At the PBEsol level, I6K2ScTl in R3, rhombohedral shows a lattice parameter a of 8.427 angstrom and a unit-cell edge length c of 20.97 angstrom. According to r²SCAN, a substitutional In impurity at the Zn site (next to 2 S and 2 Se) in ordered Cd0.4Zn0.6S0.4Se0.6 in Imm2, orthorhombic (site fraction 1/9) has a lattice parameter a of 4.108 angstrom, a unit cell dimension b of 4.071 angstrom, a unit-cell edge length c of 29.09 angstrom, a doped-site bond distance d_avg, averaged over the 4 nearest neighbours of 2.688 angstrom and a volumetric strain based on volume per atom of 2.863 %. According to r²SCAN, Ba3Fe2O9Sn in P4/mmm, tetragonal has a lattice parameter a of 4.024 angstrom and a unit-cell edge length c of 11.95 angstrom. According to r²SCAN, AISe in R-3m, rhombohedral has a lattice parameter a of 3.963 angstrom and a unit-cell edge length c of 19.91 angstrom. In experiments on AgInSe2 (R-3m), a = 3.947, c = 19.884 Å (α-NaFeO2 type, 300 K, metastable high-pressure phase at 1 bar). At the r²SCAN level, Cu5InZn4 in P4/mmm, tetragonal (remark: doubtful: the k-mesh, or the interpolation on it, may be too coarse) shows a lattice parameter a of 2.998 angstrom and a unit-cell edge length c of 14.76 angstrom. At the r²SCAN level, a substitutional Cl impurity at the Se site in ordered In0.5Al0.5Se in I4/mcm, tetragonal (site fraction 1/16) shows a lattice parameter a of 8.365 angstrom, a unit-cell edge length c of 6.052 angstrom, a doped-site bond distance d_avg, averaged over the 2 nearest neighbours of 2.316 angstrom and a volumetric strain based on volume per atom of 2.825 %. At the r²SCAN level, a substitutional N impurity at the O site in anti-ThCr2Si2-type BiLa2O2 (site fraction 1/10) shows a lattice parameter a of 4.071 angstrom, a unit-cell edge length c of 14.55 angstrom, a doped-site bond distance d_avg, averaged over the 4 nearest neighbours of 2.323 angstrom and a volumetric strain based on volume per atom of 1.943 %. At the r²SCAN level, a substitutional Au impurity at the Pt site in Pd3Pt in P-6m2, hexagonal (doped with 11.1% gold) shows a lattice parameter a of 2.759 angstrom, a unit-cell edge length c of 9.148 angstrom, a doped-site bond distance d_avg, averaged over the 12 nearest neighbours of 2.795 angstrom and a volumetric strain based on volume per atom of 0.382 %. According to r²SCAN, a substitutional Ru impurity at the Ir site (site 1 of 3) in Ge4Ir3Pt in Pm, monoclinic (site fraction 1/12) has a lattice parameter a of 5.588 angstrom, a unit cell dimension b of 3.566 angstrom, a unit-cell edge length c of 6.314 angstrom, a doped-site bond distance d_avg, averaged over the 10 nearest neighbours of 2.698 angstrom and a volumetric strain based on volume per atom of -0.245 %. At the r²SCAN level, Hf4N5Nb in I4/m, tetragonal shows a lattice parameter a of 7.128 angstrom and a unit-cell edge length c of 4.506 angstrom. According to r²SCAN, a substitutional La impurity at the Sr site (16-fold site) in P2Pd5Sr2 in P4/mmm, tetragonal (site fraction 1/8) has a lattice parameter a of 4.275 angstrom, a unit-cell edge length c of 8.848 angstrom, a doped-site bond distance d_avg, averaged over the 16 nearest neighbours of 3.181 angstrom and a volumetric strain based on volume per atom of 0.126 %. At the r2SCAN+D3(BJ) level, Si substituting for Ga (site 3 of 8) in Ga8Se5S3 in P3m1 (12.5% Si) shows a lattice parameter a of 3.675 angstrom, a doped-site bond distance d_avg, averaged over the 4 nearest neighbours of 2.392 angstrom and a volumetric strain based on volume per atom of -1.160 %. At the r²SCAN level, a substitutional Al impurity at the Ga site in AsBaGaRh2 in I4mm, tetragonal (site fraction 1/5) shows a lattice parameter a of 4.205 angstrom, a unit-cell edge length c of 12.09 angstrom, a doped-site bond distance d_avg, averaged over the 4 nearest neighbours of 2.414 angstrom and a volumetric strain based on volume per atom of 0.049 %. According to r²SCAN, ordered W0.5Mo0.5Ge2 in Cmmm, orthorhombic has a lattice parameter a of 4.696 angstrom, a unit cell dimension b of 8.184 angstrom, a unit-cell edge length c of 4.698 angstrom, a ρ of 10.49 g/cc, an average nearest-neighbor distance ⟨dNN⟩ of 2.666 angstrom and a shortest nearest-neighbor distance of 2.648 angstrom. According to r²SCAN, NiSi in P4/mmm has a lattice parameter a of 2.583 angstrom, a unit-cell edge length c of 3.277 angstrom, a ρ of 6.593 g/cc, an average nearest-neighbor distance ⟨dNN⟩ of 2.453 angstrom and a shortest nearest-neighbor distance of 2.453 angstrom. In experiments on NiSi (Pnma), the density is 5.99 g/cm³. At the HSE06 level, ordered Sc0.25Ga0.125Al0.625N in Cm, monoclinic shows a lattice parameter a of 11.20 angstrom, a unit cell dimension b of 6.422 angstrom and a unit-cell edge length c of 5.085 angstrom. According to r²SCAN, AgCaPdSi2 in I-4m2, tetragonal has a lattice parameter a of 4.243 angstrom, a unit-cell edge length c of 10.07 angstrom, a ρ of 5.689 g/cc, an average nearest-neighbor distance ⟨dNN⟩ of 2.579 angstrom and a shortest nearest-neighbor distance of 2.321 angstrom. At the r²SCAN level, Li substituting for Mn in MnFe4Co3 in R-3m (1 in 4) shows a lattice parameter a of 8.030 angstrom, a unit-cell edge length c of 4.938 angstrom, a doped-site bond distance d_avg, averaged over the 8 nearest neighbours of 2.452 angstrom and a volumetric strain based on volume per atom of -0.387 %. At the r²SCAN level, CaIrO3-type sodium trifluorozincate shows a lattice parameter a of 3.036 angstrom, a unit cell dimension b of 9.998 angstrom and a unit-cell edge length c of 7.411 angstrom. At the PBEsol level, MnCoPtGa in F-43m shows a lattice parameter a of 5.924 angstrom, a ρ of 12.10 g/cc, an average nearest-neighbor distance ⟨dNN⟩ of 2.565 angstrom and a shortest nearest-neighbor distance of 2.565 angstrom. At the r²SCAN level, a substitutional Cu impurity at the Ni site in AuNiTaTi in P4mm, tetragonal (site fraction 1/8) shows a lattice parameter a of 3.200 angstrom, a unit-cell edge length c of 6.044 angstrom, a doped-site bond distance d_avg, averaged over the 14 nearest neighbours of 2.877 angstrom and a volumetric strain based on volume per atom of 0.285 %. At the r²SCAN level, a substitutional Te impurity at the Sb site in As3In6P2Sb in P-4m2, tetragonal (site fraction 1/4) shows a lattice parameter a of 4.335 angstrom, a unit-cell edge length c of 18.40 angstrom, a doped-site bond distance d_avg, averaged over the 4 nearest neighbours of 2.899 angstrom and a volumetric strain based on volume per atom of 0.792 %. According to PBEsol, Al4Fe4Ga4Sc in I4/mmm, tetragonal has a lattice parameter a of 8.469 angstrom and a unit-cell edge length c of 4.995 angstrom. According to r2SCAN+D3(BJ), V2Pt3S3Se7 in Cm has a lattice parameter a of 29.77 angstrom, a unit cell dimension b of 3.584 angstrom, a unit-cell edge length c of 5.741 angstrom, a ρ of 7.245 g/cc, an average nearest-neighbor distance ⟨dNN⟩ of 2.408 angstrom and a lattice angle β of the conventional cell of 91.25 deg. According to r²SCAN, a substitutional Sn impurity at the Fe site in B2 iron monosilicide (site fraction 1/16) has a lattice parameter a of 2.776 angstrom, a doped-site bond distance d_avg, averaged over the 8 nearest neighbours of 2.589 angstrom and a volumetric strain based on volume per atom of 5.477 %. According to r²SCAN, Ti3AgAl4 in P2/m has a lattice parameter a of 4.928 angstrom, a unit cell dimension b of 2.832 angstrom, a unit-cell edge length c of 9.439 angstrom and a lattice angle β of the conventional cell of 100.7 deg. According to r²SCAN, AsPtY in P63/mmc, hexagonal has a lattice parameter a of 4.266 angstrom and a unit-cell edge length c of 15.38 angstrom. In the lab, it shows a = 4.25, c = 15.165 Å (AlB2-derivative). At the r²SCAN level, FeRhCu2 in I-4m2 shows a lattice parameter a of 3.736 angstrom, a unit-cell edge length c of 7.096 angstrom, a ρ of 9.587 g/cc, an average nearest-neighbor distance ⟨dNN⟩ of 2.576 angstrom and a shortest nearest-neighbor distance of 2.576 angstrom. According to PBEsol, FeGaMnRu in R3m, rhombohedral has a lattice parameter a of 4.088 angstrom and a unit-cell edge length c of 9.993 angstrom. At the r²SCAN level, Zr substituting for Sc (8-fold site) in Sc5Te3 in P63/mcm (5% Zr) shows a lattice parameter a of 8.521 angstrom, a unit-cell edge length c of 5.786 angstrom, a doped-site bond distance d_avg, averaged over the 8 nearest neighbours of 3.006 angstrom and a volumetric strain based on volume per atom of -0.004 %. At the r²SCAN level, IrNbO9W in P3, trigonal shows a lattice parameter a of 5.376 angstrom and a unit-cell edge length c of 6.636 angstrom. According to r²SCAN, Pt substituting for In in rock-salt InP in Fm-3m (1 in 16) has a lattice parameter a of 5.469 angstrom, a doped-site bond distance d_avg, averaged over the 6 nearest neighbours of 2.465 angstrom and a volumetric strain based on volume per atom of -1.240 %.